At the optB88-vdW//r2SCAN+rVV10 level, tricarbonyl(trimethylenemethane)ruthenium adsorbed on a full inhibitor layer of butanethiol (bound by BuSH → C4H9S* + ½ H2; 6.1 per nm²), less one molecule per cell, on bare W(110) slab (supercell area of 1.48 nm²) (remark: not checked against measurements; the reference layer relaxed to a lower form) shows a molecular ΔE_ads (negative for binding) of -0.74 eV.